Calculations on CsC4O3N2H4I (P-1) with r²SCAN yield a bulk over shear modulus of 2.06, a longitudinal sound speed of 2.70 km/s, a transverse sound speed of 1.47 km/s, a mean sound speed of 1.64 km/s, a Debye temperature of 194 K and a minimum lattice thermal conductivity of 0.50 W/(m K).

With r²SCAN, we obtain for Sc3ZrZn8 (P3m1) a states at the Fermi level per eV per atom of its element (Sc 3d) of 1.16, a states at the Fermi level per eV per atom of its element (Zr 4d) of 1.09 and a states at the Fermi level per eV per atom of its element (Zn 3d) of 0.014.

Calculations on Cr3RhAs4 (P2/m) with r²SCAN yield a site moments (Rh) of 0.16 μB.

Calculations on Ta3Mo2Rh (P4/mmm) with r²SCAN yield an energy of formation of -0.32 eV per atom.

With r²SCAN, we obtain for Sr2Ni5Ge4 (C2/m) an elastic constant (C11) of 151 GPa, an elastic constant (C12) of 3.8 GPa, an elastic constant (C13) of 40.1 GPa, an elastic constant (C22) of 144 GPa, an elastic constant (C23) of 60.1 GPa and an elastic constant (C33) of 116 GPa.

With r²SCAN, we obtain for the 99Ru Mössbauer resonance in Nb4Ru4Ir (I4/mmm) an isomer shift against Ru metal (Ru) of 0.01 mm/s, a quadrupole coupling (Ru) of -0.21 mm/s, a field gradient Vzz (Ru) of -2.73 ×10²¹ V/m² and a field gradient's asymmetry (Ru) of 0.71.

Calculations on BiInTaO6 (P42nm) with r²SCAN yield an energy of formation of -2.03 eV per atom.

With r²SCAN, we obtain for CaRu2C2 (Fddd) a mean interband ε2 from 800 to 2500 nm of 20.